Computed values

Calculations on the HfN/Zn0.67Mg0.33O/HfN stack in short circuit ((0001)-oriented wurtzite film, Hf-terminated (111) electrodes) (8 cation planes thick, ordered alloy with zigzag chains of the rarer cation, rock-salt HfN strained to fit the film, single domain, at the interface that the polarization points toward) with r²SCAN+rVV10 (remark: not checked against measurements; an interface reacted) yield an interfacial O–Hf contact density (O in the film, Hf in the electrode) of 33.0 per nm², a smallest interatomic separation between film-side O and electrode-side Hf of 2.17 Å, an average length of interfacial contacts between O atoms of the film and Hf atoms of the electrode of 2.19 Å, an interfacial Zn–Hf contact density (Zn in the film, Hf in the electrode) of 7.3 per nm², a smallest interatomic separation between film-side Zn and electrode-side Hf of 3.52 Å and an average length of interfacial contacts between Zn atoms of the film and Hf atoms of the electrode of 3.52 Å.
Calculations on the band of the antisymmetric Si-O stretch of O bonded to two Si (one mode per cell) at the reacting site after the step O-H* + SiMe3(OMe) → O-SiMe2(OMe)* + CH4 on hydroxylated α-cristobalite SiO2(101) (single silanols, 4.9 OH/nm²) (supercell cross-section 1.6 nm²) with r²SCAN+rVV10 (remark: such values missed their lab check in r2SCAN+rVV10; the product may have lower forms) yield a wave number (harmonic) of 1189 1/cm and a vibrational wavenumber in the harmonic approximation with hydrogen exchanged for deuterium of 1191 1/cm.
With DD-PBE0 on HSE06 geometries, we obtain for a Cr-on-Al substitution (Cr_Al) in wurtzite AlN (charge +2, spin 1/2, about Cs symmetry, nucleus: N with 1 Cr at 1.80 Å and 3 Al at 1.97 to 1.99 Å, 1.8 Å from the atom with the most spin, mean of 2 alike) an isotropic ¹⁴N hfcc of -4.47 MHz, a ¹⁴N anisotropic hyperfine constant b (A∥ = a + 2b) of 2.58 MHz, an e²Qq/h (¹⁴N) of -1.00 MHz and a local spin population from Voronoi analysis of -0.021 electrons.
With B2GP-PLYP-D3(BJ)//ωB97X-D3(BJ), we obtain for the gas-phase dissociative ionization e⁻ + ScCl2(NMe2) → ScCl2⁺ + NMe2 + 2 e⁻ (remark: not checked against measurements) a thermochemical onset at 0 K of 11.13 eV.
With HSE06 hybrid DFT, we obtain for the Ge-O pair (Ge_Y–O_i) in cubic Y2O3 (charge +2, spin 1/2, on the Y site with 6 O at a mean 2.28 Å, about C1 symmetry, nucleus: Y with 6 O at 2.21 to 2.41 Å, 2.33 Å from the atom with the most spin) (remark: the isotropic part lacks core polarization) a smallest-magnitude principal value of the ⁸⁹Y hyperfine tensor of 5.05 MHz, an yttrium-89 principal hyperfine coupling of intermediate magnitude of 5.32 MHz and a ⁸⁹Y hyperfine A-tensor eigenvalue of largest magnitude of 5.71 MHz.
With r²SCAN on HSE06 geometries, we obtain for Mg on Hf's site next to interstitial H in HfZrO4 (Pc) (polar orthorhombic phase, Hf and Zr in alternate (001) planes, charge 0, spin 1/2, about C1 symmetry, nucleus: O with 2 Hf at 2.02 to 2.22 Å and 1 Zr at 2.17 Å, 2.59 Å from the atom with the most spin) (remark: this charge is never the stable one; in a test radical the isotropic part was over 25% off the all-electron value) an isotropic hyperfine parameter a for ¹⁷O of -18.4 MHz and an A_dip(¹⁷O) (A∥ = A_iso + 2A_dip) of -15.7 MHz.
With r²SCAN+rVV10, we obtain for a freestanding (0001)-oriented film of wurtzite ZnO (P63mc, 6 cation layers thick) (2×2 surface unit cell (36 Å²) with 1 each of NH2⁻ and H⁺ adsorbed on the positive and negative sides, respectively) (remark: not checked against measurements; unsure, as the film's gap is nearly or fully closed in r2SCAN+rVV10; rough) an energy of an S = 1 state with respect to the S = 0 state of 2.0 eV.
Calculations on the 12 O atoms (those within 4 Å of the defect) at interstitial H (charge -1; as H on metal; nearest metals Zn at 1.7 Å, Zn at 1.9 Å, Zn at 2.0 Å, Zn at 3.1 Å and Zn at 3.4 Å) in amorphous indium gallium zinc oxide with an atomic ratio of In:Ga:Zn = 1:3:6 with r2SCAN meta-GGA (remark: not checked against measurements; a learned potential made the glass; usually not the lowest form at this charge; includes a lasting rearrangement of the glass; without the cell's charged background, about 0.2 eV higher per unit of positive charge) yield a mean initial-state chemical shift in O 1s binding energy with respect to the same sites in the defect-free host of 0.10 eV.
Calculations on a single Co adatom on Cu(111) with Bi in a quarter of its top layer with transition-state theory on r²SCAN+rVV10 (remark: not checked against measurements; the added element's arrangement is assumed) yield a hopping rate per path in the easiest direction at 25 °C of 16000 s⁻¹, a hopping rate per path in the easiest direction at 100 °C of 730000 s⁻¹, a hopping rate per path in the easiest direction at 250 °C of 5.5e+07 s⁻¹ and a hopping rate per path in the easiest direction at 400 °C of 6.1e+08 s⁻¹.
Calculations on a C atom (bonded to H, O and 2 C) of intact adsorbed iPrOH on clean monoclinic HfO2(001) surface (adsorbate coverage of 0.95 per nm²) with PBEsol ΔSCF on r²SCAN+rVV10 geometries (remark: not checked against measurements; the surface is metastable, as it has a lower form; at best metastable, as a reacted form is lower; a bond of the surface opens) yield a core-level C 1s binding-energy shift relative to C bonded to H, O and 2 C in gaseous iPrOH of 0.35 eV.
With transition-state theory with Eckart tunneling on PBE0-D3(BJ)//ωB97X-D3(BJ), we obtain for the gas-phase oxidative addition Mo(C6H6)(CO)2 + CH3OH → MoH(C6H6)(CH3O)(CO)2 (remark: the same calculation in ωB97M-V missed its lab check on rates; may be far slower at low pressure) a log₁₀ of the second-order rate constant (cm³ molecule⁻¹ s⁻¹) in the infinite-pressure limit at 100 °C of -17.1, a log₁₀ of the second-order rate constant (cm³ molecule⁻¹ s⁻¹) in the infinite-pressure limit at 200 °C of -16.5, a log₁₀ of the second-order rate constant (cm³ molecule⁻¹ s⁻¹) in the infinite-pressure limit at 300 °C of -16.1 and a log₁₀ of the second-order rate constant (cm³ molecule⁻¹ s⁻¹) in the infinite-pressure limit at 400 °C of -15.8.
Calculations on a Ti atom (in I3Ti; bonded to 3 I, and to 2 O of the surface) of reacted TiI4 (split into I3Ti (on O and Zr) and I (on Zr)) on clean monoclinic ZrO2(-111) surface (adsorbate coverage of 0.75 per nm²) with r²SCAN ΔSCF on r²SCAN+rVV10 geometries (remark: not checked against measurements; other products may be lower; less sure, as electrons probably drifted into a level that the hole pulls down; less sure for a transition metal in a compound) yield a core-level Ti 2p3/2 binding-energy shift (relative to Ti bonded to 4 I in gaseous titanium tetraiodide) of -1.04 eV and a final-state (screening) part of the Ti 2p3/2 shift (relative to Ti bonded to 4 I in gaseous titanium tetraiodide) of -0.81 eV.
Calculations on an F atom (bonded to C; one of 6 alike) of intact adsorbed hexafluoroacetylacetone (enol) on hydroxylated hexagonal La2O3(0001), with 10.0 OH per nm² (coverage 0.83 per nm²) with HSE06 ΔSCF on r²SCAN+rVV10 geometries (remark: not checked against measurements; one of several forms of this termination; the surface is metastable, as it has a lower form; a bond of the surface opens; a little less sure, as it converged slowly) yield a ΔEB(F 1s) vs. F bonded to C in gas-phase Hhfac, mean of 6 alike atoms of -2.46 eV.
Calculations on a Cl atom (in a molecule with no bond to the surface; bonded to 3 F) of intact adsorbed ClF3 on Si(100)-(2×1), with one OH and one H on each dimer, and every OH on the same side of the row (coverage 0.85 per nm²) with HSE06 ΔSCF on r²SCAN+rVV10 geometries (remark: not checked against measurements; the surface is metastable, as it has a lower form; at best metastable, as a reacted form is lower; less sure, as electrons probably drifted into a level that the hole pulls down; a charge-transfer final state, so the main line may lie higher; functionals disagree widely) yield a Cl 2p3/2 binding energy shift relative to Cl bonded to 3 F in gas-phase ClF3 of -5.18 eV.
Calculations on an O atom (bonded to 2 In and 2 Zn; 3.18 Å from the defect) at an O vacancy with one H 3.8 Å away (charge -1; as H on metal; the missing O was bonded to 1 In, 1 Ga and 2 Zn; the metals nearest to the vacant site are Zn at 1.6 Å, In at 1.6 Å, Zn at 2.1 Å, Zn at 2.4 Å and Ga at 2.9 Å) in amorphous indium gallium zinc oxide with an atomic ratio of In:Ga:Zn = 1:1:4 with r2SCAN meta-GGA (remark: such values missed their lab check; a learned potential made the glass; it may ionize in a larger cell; metals trap two of the electrons, and in HSE06 such forms are almost never as stable as charge +1) yield a ¹⁷O quadrupolar coupling constant C_Q of 4.72 MHz and an EFG asymmetry parameter η of 0.04.
Calculations on Cr at the Σ9 symmetric tilt boundary with GB plane (114) and tilt axis [1-10] in bcc Mo (Mo substitutional site, 1.9 Å off the boundary plane, 1 solute/0.84 nm²) with r2SCAN meta-GGA (remark: this method missed its lab check) yield a segregation energy from substitutional solution in bulk molybdenum (negative when the solute is bound) of -0.05 eV.
With rev-vdW-DF2, we obtain for Ti_ad on free-standing ML 2H-MoS2 at 2% tensile biaxial strain (remark: not checked against measurements) a ΔHf for q = 0 with hcp Ti as the reservoir of 1.70 eV.
Calculations on a zero-bias MIM junction of FE ZrO2(111) (Pca2_1) with Co(0001) on both sides (6 cation planes thick, hcp Co strained to fit the film, abrupt single-domain model, polarization counted from cubic fluorite, planes counted from the interface that the polarization points away from) with r²SCAN+rVV10 (remark: not checked against measurements; an electrode reconstructed) yield an average cation Bader charge in cation layer 1 of 2.58 e, an average cation Bader charge in cation layer 2 of 2.68 e, an average cation Bader charge in cation layer 3 of 2.68 e, an average cation Bader charge in cation layer 4 of 2.68 e, an average cation Bader charge in cation layer 5 of 2.68 e and an average cation Bader charge in cation layer 6 of 2.51 e.
With PBEsol on HSE06 geometries, we obtain for a Ni-on-Mg substitution (Ni_Mg) in rock-salt MgO (charge +1, spin 1/2, about D4h symmetry, nucleus: Mg with 6 O at 2.07 to 2.31 Å, 4.25 Å from the atom with the most spin, mean of 4 alike) a ²⁵Mg quadrupolar coupling constant CQ of 6.51 MHz and a local spin population from Voronoi analysis of 0.001 electrons.
With ωB97X-D3(BJ), we obtain for the gas-phase insertion WOCl4 + GeH2 → WO(GeH2Cl)Cl3 a Hirshfeld charge on W in the product of 0.56 e and a Hirshfeld charge on Ge in the product of 0.22 e.
With HSE06 on r²SCAN geometries, we obtain for a Ga atom (bonded to 5 O; 2.55 Å from the defect) at an O vacancy holding two H (charge +2; as one H on metal and a hydroxyl; the missing O was bonded to 3 Ga; nearest metals Ga at 1.8 Å, Ga at 1.8 Å, Ga at 2.5 Å, Ga at 3.3 Å and Ga at 3.4 Å) in amorphous Ga-Zn oxide (Ga:Zn = 5:1) (remark: such values missed their lab check; a learned potential made the glass) a ⁷¹Ga quadrupole coupling constant (C_Q) of 9.5 MHz.
Calculations on the band of the antisymmetric Si-C stretch of CH3 bonded to Si (mixed with the rock of CH3 bonded to Si; one mode per cell) at the reacting site after the step SiMe3(NMe2) → SiMe3* + NMe2* on pristine Ag(111) slab (supercell cross-section 1.2 nm²) with GGA-PBEsol (remark: not checked against measurements; the product may have lower forms) yield a surface-normal component of the infrared intensity per cell of 0.0 km/mol.
With optB88-vdW//rev-vdW-DF2, we obtain for the HCOOH* → HCOO* + H* step on the (111) facet of Rh precovered with 1.3 hfac per nm² (1.57 nm² cell, hfac: hexafluoroacetylacetonate) (remark: the same calculation in rev-vdW-DF2 missed its lab check on clean surfaces' barriers; any barrier to entering the layer is left out) an ETS relative to the gas-phase reactant of -0.47 eV.
With r2SCAN meta-GGA, we obtain for a Si vacancy with added 2 H near the interface of Si4O5N2 on Si(001) (3.4 Å into the Si from interface 1) (remark: one site in one model; a nearby site is lower; a lower state of another sort isn't counted; a broken-symmetry spin state; not checked against measurements) a binding energy (positive if bound) relative to 2 separate atoms of interstitial H 5.5 Å into the Si (Fermi level at the VBM of Si) of 3.66 eV and a binding energy (positive if bound) relative to 2 separate atoms of interstitial H 5.5 Å into the Si (Fermi level at mid-gap of Si) of 4.42 eV.